{"formula": "gas-phase reaction e + MoO2Cl2 → MoOCl2 + O⁺ + 2e", "xc": "B2GP-PLYP-D3(BJ)//ωB97X-D3(BJ)", "remark": "not checked against measurements", "0 K thermochemical threshold energy [eV]": 20.06}
{"formula": "gas-phase ion-pair formation e⁻ + Ti(SiMe3)Cl3 → Ti(SiMe3)Cl2⁺ (rearranged) + Cl⁻ + e⁻", "xc": "r2SCAN-D4//ωB97X-D3(BJ)", "remark": "not checked against measurements; a ground state's spin is unsure", "0 K thermochemical threshold energy [eV]": 7.97}
{"formula": "the gas-phase dissociative ionization e⁻ + HfFCl → HfCl + F⁺ + 2 e⁻", "xc": "B2GP-PLYP-D3(BJ)//ωB97X-D3(BJ)", "remark": "not checked against measurements; spin-contaminated", "0 K thermochemical threshold energy [eV]": 24.22}
{"formula": "the gas-phase dissociative ionization e⁻ + TiMeCl3 → TiCl3 + CH3⁺ + 2 e⁻", "xc": "B2GP-PLYP-D3(BJ)//ωB97X-D3(BJ)", "remark": "not checked against measurements", "0 K thermochemical threshold energy [eV]": 12.09}
{"formula": "gas-phase dissociative ionization e⁻ + ZnEt2(NHMe2) → ZnEt(NHMe2) + C2H5⁺ + 2 e⁻", "xc": "ωB97M-V//ωB97X-D3(BJ)", "remark": "not checked against measurements", "0 K thermochemical threshold energy [eV]": 10.92}
{"formula": "dissociative electron attachment to gas-phase MoOS2 yielding O⁻ and MoS2", "xc": "r2SCAN-D4//ωB97X-D3(BJ)", "remark": "not checked against measurements", "0 K thermochemical threshold energy [eV]": 4.54}
{"formula": "the gas-phase dissociative electron attachment e⁻ + Hf(MeCp)2Me → Hf(MeCp)Me + MeCp⁻", "xc": "r2SCAN-D4//ωB97X-D3(BJ)", "remark": "not checked against measurements", "0 K thermochemical threshold energy [eV]": 3.11}
{"formula": "dissociative electron attachment to gas-phase TaH2F2 yielding F⁻ and TaH2F", "xc": "CCSD(T)//ωB97X-D3(BJ)", "remark": "not checked against measurements", "0 K thermochemical threshold energy [eV]": 3.33}